DFT results

Hf3TiCN3 (Pmm2), in the unit cell of Hf3ZrCN3 | r²SCAN (remark: doubtful: the k-mesh, or the interpolation on it, may be too coarse) | D(E) averaged from about 0.2 eV below to about 0.2 eV above E_F 0.335 states/eV per atom